Simulation summary

## NiAs-type ScTe [P63/mmc], Mg substituting for Sc, 5.56% Mg
DFT-HSE06 results
density of states within about 0.4 eV of the Fermi energy: 0.499 states/eV per atom

## tetragonal CsF2 [I4/mmm, No. 139]
HSE12s+SOC results
density of states within about 0.4 eV of the Fermi energy: 0.395 states/eV per atom